DFT results

Within r2SCAN, MoReS3Se in Pm, no. 6 (+3% biaxial strain in the (001) plane, other dimensions held) is found to have a density of states within about 0.4 eV of the Fermi level of 0.426 states/eV per atom.
Sc4YBN6 in P3m1, no. 156 was studied in r2SCAN, where its electron effective mass equals 0.35 m_e.
Within PET-OMat-S+D3(BJ) (machine-learned potential), GaAlSb2 in R3m is found to have an elastic constant C44 of 25.48 GPa, a Poisson's ratio (Hill average) of 0.257, a Vickers hardness (empirical estimate) of 4.416 GPa, a longitudinal speed of sound in a polycrystal of 4.282 km/s, a transverse speed of sound in a polycrystal of 2.450 km/s and an elastic Debye temperature of 263.8 K. As measured, Al0.5Ga0.5Sb (alloy, F-43m) has a Knoop hardness of 3.29 GPa (polycrystal).
Within PBE, CaMnTe2 in C2/m (-1.5% uniaxial strain along [010]) is found to have a volume of 28 Å³/atom.